First-principles data

HSEsol run on monoclinic Cu2SSe3SiZn(010) surface (Cm, #8), film thickness 11.5 Å finished: electron affinity χ = 3.9 eV
HSEsol+SOC run on orthorhombic AlHg2KS4(010) surface (I222, #23), film thickness 11.2 Å finished: electron affinity χ = 3.9 eV
r2SCAN meta-GGA run on ScTe4, slab model of the (100) surface, thickness ~13 Å, Se replacing the outermost Te atoms finished: electron affinity χ = 5.3 eV
BLYP+SOC run on CsNa2H3 (Immm), (010) surface, 9.5 Å film finished: electron affinity χ = 0.7 eV
DFT (PBEsol) run on GaAl2PSb2 (Imm2), (100) surface, 10.5 Å film finished: electron affinity χ = 4.4 eV
r2SCAN meta-GGA run on La3CuO6, (110) film, about 10 Å thick (on the ordered crystal's own axes), with Se for the outermost O finished: electron affinity χ = 5.3 eV
rev-vdW-DF2 run on monoclinic Hf2Se8TiZr (P2, #3), isolated sheet, 2-layer finished: electron affinity χ = 5.5 eV
r2SCAN meta-GGA run on monoclinic Li2NbO3(010) surface (C2/m, #12), film thickness 8.8 Å finished: electron affinity χ = 2.8 eV
HSE06 hybrid DFT run on orthorhombic AuFrSe(100) surface (Cmcm, #63), film thickness 14.6 Å finished: electron affinity χ = 2.2 eV
DFT (PBEsol) run on monoclinic calcium metatantalate (CaTa2O6) (C2/m, #12), (010)-oriented surface, film thickness 7.6 Å finished: electron affinity χ = 2.8 eV
BLYP+D3(BJ) run on GaSe, sheet finished: electron affinity χ = 3.3 eV
DFT-LDA run on trigonal AsCuMg(11-20) surface (P3m1, #156), film thickness 6.2 Å finished: electron affinity χ = 4.8 eV
DFT (PBEsol) run on InGa4AsSb4 (Imm2), (100) surface, 6.5 Å film finished: electron affinity χ = 4.7 eV
r2SCAN meta-GGA run on InGa2AsSb2 (Cm), (010) surface, 8.6 Å film finished: electron affinity χ = 3.8 eV
DFT (PBEsol) run on monoclinic lead dioxide (PbO2) (C2/m, #12), (001)-oriented surface, film thickness 8.4 Å finished: electron affinity χ = 7.2 eV
HSE03 run on Ag2GaBO4 (I-4), (100) surface, 9.7 Å film finished: electron affinity χ = 3.9 eV
r²SCAN+rVV10 run on ordered In0.25Ga0.75Se, neutral missing Se atom (site 2 of 4) in a sheet, 32-atom supercell (remark: doubtful) finished: electron affinity χ = 4.6 eV
r2SCAN meta-GGA run on triclinic Ba2N3P(001) surface (P-1, #2), film thickness 18.8 Å finished: electron affinity χ = 1.2 eV
PBEsol+D3(BJ) run on tetragonal MgNaSb(101) surface (P4/nmm, #129), film thickness 11.8 Å finished: electron affinity χ = 4.1 eV
r2SCAN meta-GGA run on Ca2SnO4 (Pbam), (100) surface, 11.5 Å film finished: electron affinity χ = 3.6 eV
HISS run on YScN2 (I41/amd), (001) surface, 7.0 Å film finished: electron affinity χ = 2.2 eV
HSE06 hybrid DFT run on tetragonal ordered Sc0.75In0.25N(100) surface (I4/mmm, #139), film thickness 4.5 Å finished: electron affinity χ = 2.2 eV
HISS run on monoclinic Ag2HgSeSiTe3(010) surface (Cm, #8), film thickness 4.4 Å finished: electron affinity χ = 3.3 eV
DFT (PBEsol) run on rhombohedral AlGa4N2P3(11-20) surface (R3m, #160), film thickness 7.2 Å finished: electron affinity χ = 4.3 eV